[PBE+D3(BJ)] SnPtS2Se2 (C2/m, #12): D(E) averaged from about 0.2 eV below to about 0.2 eV above EF = 0.061 states/eV per atom
[DFT (LDA)] PdNiSi2 (Pmn21, #31): D(E) averaged from about 0.2 eV below to about 0.2 eV above EF = 0.292 states/eV per atom
[DFT (LDA)] CeFe2Si2 (I4/mmm): D(E) averaged from about 0.2 eV below to about 0.2 eV above EF = 1.067 states/eV per atom
[vdW-DF-cx] TiIrO4 (Cmmm): D(E) averaged from about 0.2 eV below to about 0.2 eV above EF = 0.367 states/eV per atom
[DFT (LDA)] (110) PbGe surface (F-43m, #216), 9.1 Å slab (remark: doubtful): D(E) averaged from about 0.2 eV below to about 0.2 eV above EF = 0.203 states/eV per atom
[DFT-PBE] (010) alpha-ZrSi surface (Pnma, #62), 7.6 Å slab: D(E) averaged from about 0.2 eV below to about 0.2 eV above EF = 0.478 states/eV per atom
[vdW-DF-cx] Cu3Sn (P63/mmc), (0001) surface, 4.2 Å film: D(E) averaged from about 0.2 eV below to about 0.2 eV above EF = 0.511 states/eV per atom
[DFT-PBEsol] Y, (0001) film, about 11 Å thick, with La for the outermost Y: D(E) averaged from about 0.2 eV below to about 0.2 eV above EF = 1.888 states/eV per atom